DFT results

According to r2SCAN+rVV10//rev-vdW-DF2, the sublimation 1/2 In2(CH2SiMe3)4(OSiMe3)2(s) → InC11H31OSi3(g) (CH2SiMe3 has SMILES C[Si](C)(C)[CH2-]) (molecular crystal, space group P-1, 2 formula units per primitive cell) (remark: the same calculation in rev-vdW-DF2 missed its lab check on differences between like compounds) has a static sublimation energy without vibrational contributions of 182.6 kJ mol⁻¹ and a heat of sublimation at 298 K (approximated as static energy − 2RT) of 177.6 kJ mol⁻¹.
According to PBE0-D4//rev-vdW-DF2, the solid phase of Zr(C12H22N2Si2)2 (molecular crystal, space group C2/c, 2 formula units per primitive cell) (remark: the same calculation in rev-vdW-DF2 missed its lab check on differences between like compounds) has a static sublimation energy without vibrational contributions of 152.6 kJ mol⁻¹, a heat of sublimation at 298 K (approximated as static energy − 2RT) of 147.7 kJ mol⁻¹ and a D4 vdW part of the vibrationless sublimation energy of 165.9 kJ mol⁻¹.
According to r2SCAN+rVV10//rev-vdW-DF2, solid Mn(CO)5H (molecular crystal, space group C2/c, 4 formula units per primitive cell) (remark: the same calculation in rev-vdW-DF2 missed its lab check on differences between like compounds) has a static sublimation energy without vibrational contributions of 66.9 kJ mol⁻¹ and a latent heat of sublimation at 298 K of 62.3 kJ mol⁻¹.
At the rev-vdW-DF2 level, the sublimation Mn2(C8H19N2)2(NEt2)2(s) → Mn2(C8H19N2)2(NEt2)2(g) (C8H19N2 has SMILES CC[N-]C(C)(C)CN(C)C) (molecular crystal, space group P-1, 2 formula units per primitive cell) (remark: this method missed its lab check on differences between like compounds; the crystal's bond lengths may be wrong, to judge by measurements; this functional's sublimation energies depend on the pseudopotentials) shows a static sublimation energy without vibrational contributions of 156.9 kJ mol⁻¹, a heat of sublimation at 298 K (approximated as static energy − 2RT) of 151.9 kJ mol⁻¹, a negative of the intermolecular lattice energy of 163.0 kJ mol⁻¹ and a conformational energy change from the in-crystal to the relaxed gas-phase geometry of -6.1 kJ mol⁻¹.
According to rev-vdW-DF2, solid Zr(C9H20N3)2Cl2 (C9H20N3 has SMILES CCN=C([N-]C(C)(C)C)N(C)C) (molecular crystal, space group P21/c, 4 formula units per primitive cell, an ordered model of a disordered crystal) (remark: this method missed its lab check on differences between like compounds; this functional's sublimation energies depend on the pseudopotentials) has a static sublimation energy without vibrational contributions of 161.3 kJ mol⁻¹, a heat of sublimation at 298 K (approximated as static energy − 2RT) of 156.3 kJ mol⁻¹, a negative of the intermolecular lattice energy of 171.8 kJ mol⁻¹ and a conformational energy change from the in-crystal to the relaxed gas-phase geometry of -10.5 kJ mol⁻¹.
According to PBE0-D4//rev-vdW-DF2, solid Hf(C17H29)(C7H7) (C17H29 has SMILES CC(C)c1c[c-](C(C)C)c(C(C)C)c1C(C)C, C7H7 has SMILES C1=CC=C[CH-]C=C1) (molecular crystal, space group P21/c, 4 formula units per primitive cell, hypothetical packing copied from the Zr analogue) (remark: the same calculation in rev-vdW-DF2 missed its lab check on differences between like compounds) has a static sublimation energy without vibrational contributions of 110.8 kJ mol⁻¹, a heat of sublimation at 298 K (approximated as static energy − 2RT) of 105.8 kJ mol⁻¹ and a D4 vdW part of the vibrationless sublimation energy of 126.7 kJ mol⁻¹.
According to PBE0-D4//rev-vdW-DF2, solid Ti(C10H11)Cl3 (C10H11 has SMILES c1cc2c([cH-]1)C1CCC2C1) (molecular crystal, space group Pca21, 4 formula units per primitive cell) (remark: the same calculation in rev-vdW-DF2 missed its lab check on differences between like compounds) has a static sublimation energy without vibrational contributions of 98.6 kJ mol⁻¹, a heat of sublimation at 298 K (approximated as static energy − 2RT) of 93.6 kJ mol⁻¹ and a D4 vdW part of the vibrationless sublimation energy of 96.2 kJ mol⁻¹.
According to r2SCAN-D4//rev-vdW-DF2, solid Ta(dmamp)2(NtBu)Cl (molecular crystal, space group P21/c, 4 formula units per primitive cell) (remark: the same calculation in rev-vdW-DF2 missed its lab check on differences between like compounds) has a static sublimation energy without vibrational contributions of 108.0 kJ mol⁻¹, a heat of sublimation at 298 K (approximated as static energy − 2RT) of 103.0 kJ mol⁻¹ and a D4 vdW part of the vibrationless sublimation energy of 74.1 kJ mol⁻¹.
According to r2SCAN+rVV10//rev-vdW-DF2, solid Co(tBu-dad)2 (molecular crystal, space group P212121, 4 formula units per primitive cell) (remark: the same calculation in rev-vdW-DF2 missed its lab check on differences between like compounds) has a static sublimation energy without vibrational contributions of 129.6 kJ mol⁻¹ and a heat of sublimation at 298 K (approximated as static energy − 2RT) of 124.6 kJ mol⁻¹.
According to r2SCAN+rVV10//rev-vdW-DF2, the sublimation Ga2(C7H10F6NO2)2(Me)4(s) → Ga2(C7H10F6NO2)2(Me)4(g) (C7H10F6NO2 has SMILES COCCNCC([O-])(C(F)(F)F)C(F)(F)F) (molecular crystal, space group P21/c, 2 formula units per primitive cell, hypothetical packing copied from the In analogue) (remark: the same calculation in rev-vdW-DF2 missed its lab check on differences between like compounds; the molecule's bonds changed as the crystal relaxed, so its structure may be wrong; the molecule's bonding changes as it leaves the crystal) has a static sublimation energy without vibrational contributions of 183.5 kJ mol⁻¹ and a heat of sublimation at 298 K (approximated as static energy − 2RT) of 178.6 kJ mol⁻¹.
According to rev-vdW-DF2, the sublimation 1/2 Cu2(C9H18N2)2(OtBu)2(s) → CuC13H27N2O(g) (C9H18N2 has SMILES CC(C)N1[C-]=[N+](C(C)C)CC1) (molecular crystal, space group P21/c, 2 formula units per primitive cell) (remark: this method missed its lab check on differences between like compounds; this functional's sublimation energies depend on the pseudopotentials) has a static sublimation energy without vibrational contributions of 138.1 kJ mol⁻¹ and a heat of sublimation at 298 K (approximated as static energy − 2RT) of 133.1 kJ mol⁻¹.
At the rev-vdW-DF2 level, the sublimation Al3(OMe)3Cl6(s) → Al3(OMe)3Cl6(g) (molecular crystal, space group P21/c, 4 formula units per primitive cell) (remark: this method missed its lab check on differences between like compounds; this functional's sublimation energies depend on the pseudopotentials) shows a static sublimation energy without vibrational contributions of 121.5 kJ mol⁻¹, a latent heat of sublimation at 298 K of 115.7 kJ mol⁻¹, a negative of the intermolecular lattice energy of 124.0 kJ mol⁻¹ and a conformational energy change from the in-crystal to the relaxed gas-phase geometry of -2.5 kJ mol⁻¹.
According to r2SCAN+rVV10//rev-vdW-DF2, solid Mo(C4H6)(C5H5)(allyl) (C4H6 has SMILES C=CC=C) (molecular crystal, space group P21/c, 4 formula units per primitive cell) (remark: the same calculation in rev-vdW-DF2 missed its lab check on differences between like compounds) has a static sublimation energy without vibrational contributions of 107.5 kJ mol⁻¹ and a heat of sublimation at 298 K (approximated as static energy − 2RT) of 102.5 kJ mol⁻¹.
According to rev-vdW-DF2, the sublimation In2(NMe2)4(Me)2(s) → In2(NMe2)4(Me)2(g) (molecular crystal, space group P21/c, 4 formula units per primitive cell, hypothetical packing copied from the Ga analogue, an ordered model of a disordered crystal) (remark: this method missed its lab check on differences between like compounds; the real compound may be bridged, and far less volatile; this functional's sublimation energies depend on the pseudopotentials) has a static sublimation energy without vibrational contributions of 113.5 kJ mol⁻¹, a heat of sublimation at 298 K (approximated as static energy − 2RT) of 108.5 kJ mol⁻¹, a negative of the intermolecular lattice energy of 116.7 kJ mol⁻¹ and a conformational energy change from the in-crystal to the relaxed gas-phase geometry of -3.3 kJ mol⁻¹.
According to r2SCAN+rVV10//rev-vdW-DF2, the sublimation 1/2 Zn2(C6H12NS2)4(s) → ZnC12H24N2S4(g) (C6H12NS2 has SMILES CCN(C(=S)[S-])C(C)C) (molecular crystal, space group P21/c, 2 formula units per primitive cell) (remark: the same calculation in rev-vdW-DF2 missed its lab check on differences between like compounds) has a static sublimation energy without vibrational contributions of 167.5 kJ mol⁻¹ and a latent heat of sublimation at 298 K of 164.9 kJ mol⁻¹.
At the r2SCAN-D4//rev-vdW-DF2 level, solid Sn(C9H16NS2)2(C4H9)2 (C9H16NS2 has SMILES CCN(C(=S)[S-])C1CCCCC1, C4H9 has SMILES [CH2-]CCC) (molecular crystal, space group P-1, 2 formula units per primitive cell, an ordered model of a disordered crystal) (remark: the same calculation in rev-vdW-DF2 missed its lab check on differences between like compounds) shows a static sublimation energy without vibrational contributions of 185.2 kJ mol⁻¹, a heat of sublimation at 298 K (approximated as static energy − 2RT) of 180.2 kJ mol⁻¹ and a D4 vdW part of the vibrationless sublimation energy of 126.7 kJ mol⁻¹.
According to PBE0-D4//rev-vdW-DF2, solid C9H27ClGe4 (SMILES [CH3][Ge]([CH3])([CH3])[Ge]([Cl])([Ge]([CH3])([CH3])[CH3])[Ge]([CH3])([CH3])[CH3]) (molecular crystal, space group Pa-3, 8 formula units per primitive cell, hypothetical packing copied from the Si analogue) (remark: the same calculation in rev-vdW-DF2 missed its lab check on differences between like compounds) has a static sublimation energy without vibrational contributions of 96.1 kJ mol⁻¹, a heat of sublimation at 298 K (approximated as static energy − 2RT) of 91.2 kJ mol⁻¹ and a D4 vdW part of the vibrationless sublimation energy of 104.2 kJ mol⁻¹.
According to rev-vdW-DF2, the sublimation 1/2 Al2(NEt2)2(tBu)2Cl2(s) → AlC8ClH19N(g) (molecular crystal, space group P-1, 1 formula unit per primitive cell, hypothetical packing copied from the Ga analogue) (remark: this method missed its lab check on differences between like compounds; this functional's sublimation energies depend on the pseudopotentials) has a static sublimation energy without vibrational contributions of 189.3 kJ mol⁻¹ and a latent heat of sublimation at 298 K of 183.4 kJ mol⁻¹.
According to PBE0-D4//rev-vdW-DF2, the sublimation 1/2 Zn2(C8H18NO)2(Et)2(s) → ZnC10H23NO(g) (C8H18NO has SMILES CC(CN(C)C)C(C)(C)[O-]) (molecular crystal, space group P21/c, 2 formula units per primitive cell) (remark: the same calculation in rev-vdW-DF2 missed its lab check on differences between like compounds) has a static sublimation energy without vibrational contributions of 144.8 kJ mol⁻¹ and a latent heat of sublimation at 298 K of 140.9 kJ mol⁻¹.
At the rev-vdW-DF2 level, solid C12H28O4Si (SMILES CC(C)O[Si](OC(C)C)(OC(C)C)OC(C)C) (molecular crystal, space group I41/a, 2 formula units per primitive cell) (remark: this method missed its lab check on differences between like compounds; this functional's sublimation energies depend on the pseudopotentials) shows a static sublimation energy without vibrational contributions of 107.9 kJ mol⁻¹, a latent heat of sublimation at 298 K of 103.3 kJ mol⁻¹, a negative of the intermolecular lattice energy of 113.4 kJ mol⁻¹ and a conformational energy change from the in-crystal to the relaxed gas-phase geometry of -5.5 kJ mol⁻¹.
According to PBE0-D4//rev-vdW-DF2, solid Cu(thd)2 (molecular crystal, space group P21/c, 2 formula units per primitive cell) (remark: the same calculation in rev-vdW-DF2 missed its lab check on differences between like compounds) has a static sublimation energy without vibrational contributions of 127.7 kJ mol⁻¹, a latent heat of sublimation at 298 K of 124.4 kJ mol⁻¹ and a D4 vdW part of the vibrationless sublimation energy of 144.4 kJ mol⁻¹.
At the PBE0-D4//rev-vdW-DF2 level, solid TiCl4 (molecular crystal, space group P21/c, 4 formula units per primitive cell) (remark: the same calculation in rev-vdW-DF2 missed its lab check on differences between like compounds) shows a static sublimation energy without vibrational contributions of 56.1 kJ mol⁻¹, a latent heat of sublimation at 298 K of 51.1 kJ mol⁻¹ and a D4 vdW part of the vibrationless sublimation energy of 64.1 kJ mol⁻¹.
At the rev-vdW-DF2 level, the sublimation Mn2(C4H14NSi2)4(s) → Mn2(C4H14NSi2)4(g) (C4H14NSi2 has SMILES C[SiH](C)[N-][SiH](C)C) (molecular crystal, space group P-1, 1 formula unit per primitive cell) (remark: this method missed its lab check on differences between like compounds; the crystal's bond lengths may be wrong, to judge by measurements; this functional's sublimation energies depend on the pseudopotentials) shows a static sublimation energy without vibrational contributions of 168.7 kJ mol⁻¹, a heat of sublimation at 298 K (approximated as static energy − 2RT) of 163.7 kJ mol⁻¹, a negative of the intermolecular lattice energy of 182.6 kJ mol⁻¹ and a conformational energy change from the in-crystal to the relaxed gas-phase geometry of -13.9 kJ mol⁻¹.
At the r2SCAN+rVV10//rev-vdW-DF2 level, solid Ge3NH9 (SMILES [GeH3][N]([GeH3])[GeH3]) (molecular crystal, space group P-1, 2 formula units per primitive cell, hypothetical packing copied from the Si analogue) (remark: the same calculation in rev-vdW-DF2 missed its lab check on differences between like compounds) shows a static sublimation energy without vibrational contributions of 57.9 kJ mol⁻¹ and a latent heat of sublimation at 298 K of 52.6 kJ mol⁻¹.
According to PBE0-D4//rev-vdW-DF2, solid C12H26Br2N2Si (SMILES CC1C(C)N(C(C)(C)C)[Si](Br)(Br)N1C(C)(C)C) (molecular crystal, space group P21/c, 4 formula units per primitive cell, an ordered model of a disordered crystal) (remark: the same calculation in rev-vdW-DF2 missed its lab check on differences between like compounds) has a static sublimation energy without vibrational contributions of 85.1 kJ mol⁻¹, a heat of sublimation at 298 K (approximated as static energy − 2RT) of 80.2 kJ mol⁻¹ and a D4 vdW part of the vibrationless sublimation energy of 97.1 kJ mol⁻¹.
At the PBE0-D4//rev-vdW-DF2 level, solid Ru(C7H7O)(C5H5) (C7H7O has SMILES CC([O-])=C1C=CC=C1) (molecular crystal, space group P21/c, 4 formula units per primitive cell) (remark: the same calculation in rev-vdW-DF2 missed its lab check on differences between like compounds) shows a static sublimation energy without vibrational contributions of 101.1 kJ mol⁻¹, a heat of sublimation at 298 K (approximated as static energy − 2RT) of 96.2 kJ mol⁻¹ and a D4 vdW part of the vibrationless sublimation energy of 95.4 kJ mol⁻¹.
At the r2SCAN+rVV10//rev-vdW-DF2 level, the sublimation Al2(NHtBu)2Cl4(s) → Al2(NHtBu)2Cl4(g) (molecular crystal, space group P21/c, 2 formula units per primitive cell, hypothetical packing copied from the Ga analogue) (remark: the same calculation in rev-vdW-DF2 missed its lab check on differences between like compounds) shows a static sublimation energy without vibrational contributions of 121.0 kJ mol⁻¹ and a latent heat of sublimation at 298 K of 117.2 kJ mol⁻¹.
At the rev-vdW-DF2 level, solid Ta(iPr-famd)(NMe2)3(N3) (molecular crystal, space group P212121, 4 formula units per primitive cell) (remark: this method missed its lab check on differences between like compounds; this functional's sublimation energies depend on the pseudopotentials) shows a static sublimation energy without vibrational contributions of 127.6 kJ mol⁻¹, a heat of sublimation at 298 K (approximated as static energy − 2RT) of 122.7 kJ mol⁻¹, a negative of the intermolecular lattice energy of 133.5 kJ mol⁻¹ and a conformational energy change from the in-crystal to the relaxed gas-phase geometry of -5.9 kJ mol⁻¹.
At the PBE0-D4//rev-vdW-DF2 level, the sublimation Al6(C3H7N)6H6(s) → Al6(C3H7N)6H6(g) (C3H7N has SMILES CC(C)[N-2]) (molecular crystal, space group P-1, 4 formula units per primitive cell) (remark: the same calculation in rev-vdW-DF2 missed its lab check on differences between like compounds) shows a static sublimation energy without vibrational contributions of 126.2 kJ mol⁻¹, a heat of sublimation at 298 K (approximated as static energy − 2RT) of 121.3 kJ mol⁻¹ and a D4 vdW part of the vibrationless sublimation energy of 147.8 kJ mol⁻¹.
According to r2SCAN-D4//rev-vdW-DF2, the sublimation 1/2 Al2(C9H10NO)2(Me)4(s) → AlC11H16NO(g) (C9H10NO has SMILES [O-]C1CCCc2cccnc21) (molecular crystal, space group C2, 1 formula unit per primitive cell, an ordered model of a disordered crystal) (remark: the same calculation in rev-vdW-DF2 missed its lab check on differences between like compounds) has a static sublimation energy without vibrational contributions of 156.0 kJ mol⁻¹ and a heat of sublimation at 298 K (approximated as static energy − 2RT) of 151.1 kJ mol⁻¹.
At the rev-vdW-DF2 level, the sublimation of 2 mol of solid Be(BH4)2 to 1 mol of gaseous Be2B4H16 (chain structure, space group I41cd, 8 formula units per primitive cell) (remark: this method missed its lab check on differences between like compounds; this functional's sublimation energies depend on the pseudopotentials) shows a static sublimation energy without vibrational contributions of 113.5 kJ mol⁻¹ and a latent heat of sublimation at 298 K of 107.4 kJ mol⁻¹.
According to r2SCAN-D4//rev-vdW-DF2, solid Cu(C7H10)(tfac) (C7H10 has SMILES C=C(C)C#CCC) (molecular crystal, space group P-1, 2 formula units per primitive cell) (remark: the same calculation in rev-vdW-DF2 missed its lab check on differences between like compounds) has a static sublimation energy without vibrational contributions of 117.0 kJ mol⁻¹, a latent heat of sublimation at 298 K of 112.3 kJ mol⁻¹ and a D4 vdW part of the vibrationless sublimation energy of 65.3 kJ mol⁻¹.